Simulation summary

m-hafnium dioxide, indium-titanium pair (InHf–TiHf) | HSE06 (remark: shallow levels aren't counted) | lowest charge at which the defect is stable: -3 e
indium gallium zinc oxide (InGaZnO$_{4}$) (space group #10), hafnium-vacancy pair (HfIn–VZn), ordered alloy phase | HSE06 (remark: shallow levels aren't counted) | lowest charge at which the defect is stable: -1 e
cubic Sc2O3 (space group Ia-3), N on O's site next to Zr on Sc's site | HSE06 (remark: shallow levels aren't counted) | lowest charge at which the defect is stable: -2 e
cubic indium sesquioxide, aluminum-carbon pair (AlIn–CO) | HSE06 (remark: shallow levels aren't counted) | lowest charge at which the defect is stable: 2 e
α-quartz silicon dioxide (space group #154), magnesium-sodium pair (Mg$_{Si}$–Na$_{i}$) | HSE06 (remark: shallow levels aren't counted) | lowest charge at which the defect is stable: -1 e